{"compound": "La2Fe3IrGe4", "space_group": "P-4m2", "method": "DFT-r2SCAN", "plasma frequency [eV]": 1.56, "v_F,rms [×10⁵ m/s]": 2.14, "figure of merit ρ_0λ [×10⁻¹⁶ Ω m²]": 47.1, "minimum unscreened plasma frequency [eV]": 1.37, "highest plasma frequency ω_p in any direction [eV]": 1.89, "best-axis ρλ [×10⁻¹⁶ Ω m²]": 35.5}
{"compound": "MnSc3Se6", "space_group": "R3", "method": "DFT-r2SCAN", "remark": "metallic, and in good metals electrons carry most of the heat", "B/G ratio": 5.82, "v_l [km/s]": 4.19, "sound velocity v_T (shear mode) [km/s]": 1.57, "Debye-averaged speed of sound [km/s]": 1.78, "T_Debye [K]": 185, "minimum lattice contribution to the thermal conductivity [W/m·K]": 0.50}
{"compound": "C10H12N2NiO6S2", "space_group": "P-1", "method": "r2SCAN+rVV10", "C 2p PDOS per atom integrated over occupied states": 2.7, "occupied C 2p band center relative to the valence band maximum [eV]": -5.55, "O 2p PDOS per atom integrated over occupied states": 4.9, "occupied O 2p band center relative to the valence band maximum [eV]": -4.19, "S 3p PDOS per atom integrated over occupied states": 2.3, "occupied S 3p band center relative to the valence band maximum [eV]": -5.35}
{"compound": "Cs7Co4F15", "space_group": "P21/c", "method": "r2SCAN+U", "net spin moment [μB/atom]": 0.00}